First-principles data

NbSi2 [P6222], Sc on Nb's site by RPBE on r2SCAN geometries (remark: not checked against measurements) → solution energy of Sc relative to bulk Sc and bulk Nb 0.53 eV
RuTi [Pm-3m], Ni on Ru's site by optB86b-vdW on r2SCAN geometries (remark: not checked against measurements) → solution energy of Ni relative to bulk Ni and bulk Ru 1.06 eV
RhSi [Pnma, orthorhombic], Zn_i center by r2SCAN (remark: not checked against measurements) → Zn defect formation energy (reference: elemental bulk Zn) 2.47 eV
Mo3Si [Pm-3n, cubic], Hf_Mo center by PBEsol on r2SCAN geometries (remark: not checked against measurements) → solution energy of Hf relative to bulk Hf and bulk Mo -0.10 eV
Ni2Al3 [P-3m1], Cu on Al's site, the lowest of the inequivalent sites by r2SCAN (remark: not checked against measurements) → solution energy of Cu relative to bulk Cu and bulk Al 1.43 eV
non-crystalline Sc2O3, one Ar atom, most stable location in one simulation box, center-to-nearest-atom distance in undisturbed glass: 2.34 Å, shortest contact: Ar···Sc 2.56 Å by PBE0-D3(BJ) on r2SCAN+rVV10 geometries (remark: not checked against measurements; a learned potential made the glass) → solution energy (relative to the free gas, negative if bound) 1.54 eV
ScAl [Pm-3m], Ga on Sc's site by PBEsol on r2SCAN geometries (remark: not checked against measurements) → solution energy of Ga relative to bulk Ga and bulk Sc 1.05 eV
TaN [P-6m2, hexagonal], Re_Ta center by r2SCAN (remark: not checked against measurements) → solution energy of Re relative to bulk Re and bulk Ta 3.46 eV